Computed values

With HSE06, we obtain for BiGaNa4O6 (C2, monoclinic) a calculated E_gap of 3.3 eV. With phonons alone in r²SCAN, at 300 K, we obtain for BHTi (R-3m, rhombohedral) an electron mean free path λ at 300 K (r2SCAN) of 24.5 nm. With DD-r²SCANH with spin-orbit coupling, we obtain for Ca2O6SnTi (R3, rhombohedral) a DD-r2SCANH minimum direct gap minus fundamental gap of 0.02 eV. With r²SCAN+rVV10, we obtain for F2K2S2Zr (C2/m, monoclinic) an atomic volume of 21 Å^3/atom. Calculations on YAlSeO6 (P312) with r2SCAN yield a formation enthalpy of -2.4 eV/atom. With r2SCAN, we obtain for YbZnGaH (P4/nmm) an atomic volume of 15 Å^3/atom. Calculations on BiNaO6Ti2 (Pc, monoclinic) with HSE06 yield a calculated E_gap of 3.7 eV. Experimentally, Na0.5Bi0.5TiO3 (alloy, R3c) has an optical gap of 3.03 eV (ceramic, direct-gap Tauc extrapolation, UV-visible Tauc plot). Calculations on HgLi2Sr (Fm-3m, cubic) with r2SCAN yield a fraction of incident solar radiation absorbed by a flat surface of 42 %, a plasmonic figure of merit −ε′/ε″ at 300 nm of 0.00, a R at 300 nm of 31 % and a visible light transmittance of a film 10 nm thick of 55 %.